Computed values

When the hexagonal Ta₅N₆(101̄2)/trigonal CaSb₂O₆(101̄1) interface is calculated with r2SCAN+rVV10, the shortest interatomic distance across the interface is 1.93 Å and the interfacial dipole is -0.971 eV.

We ran r2SCAN+rVV10 with HSE06 band edges on ML TiS₃/Mg(0001) (remark: the sheet didn't stay whole; this method failed a lab check: a barrier's change between two contacts, against spectra) and found that its electron Schottky barrier is -0.0699 eV and its hole Schottky barrier is 1.19 eV.